DFT results

## fcc Ir [Fm-3m], (311) surface, 6.9 Å film
HSE06 results
computed energy band gap: 0.00 eV
observed: bulk Ir (fcc, Fm-3m): band gap 0 eV (a metal, no gap)

## Hf2AlB6, (10-10) film, about 9 Å thick ({11-20} on the underlying hexagonal axes), with Ti for the outermost Hf
PBEsol results
computed energy band gap: 0.00 eV